First-principles data

Q: What does GGA-PBEsol give for NaLiCu2TiSe4 [P-42m] (remark: doubtful: the cell and its end members may not have kept one structure)?
A: The energy of mixing ΔE_mix (reference states: NaCu3TiSe4 and NaLi3TiSe4, both in space group P-43m) is -15.32 meV/atom.